formula; case; method; remark; log10 θeq of the intact molecule at 250 °C, neglecting reactions
amorphous HfO2 surface with an OH density of 6.7 nm⁻²; "(cyclopentadienyl)indium adsorbed on a full inhibitor layer of (dimethylamino)trimethylsilane (bound by SiMe3(NMe2) + H* → SiC3H9* + C2H7N; 2.5 per nm²), less one molecule per cell,, 1.19 nm² cell, gas at 10 Pa"; transition-state theory on ωB97M-V//r2SCAN+rVV10; "not checked against measurements; one patch of a glass that a learned potential made; with estimated vibrations"; -4.8